Computed values

We ran PET-MAD-S 1.6 (machine-learned potential) on PbCdSSe (Pmm2) and found that its volume per atom is 32.0 A^3/atom.